First-principles data

[HSE06 hybrid DFT] NbS (space group P6̄m2), +2% equibiaxial strain in (101̄0), other strain components zero: computed energy band gap = 0.00 eV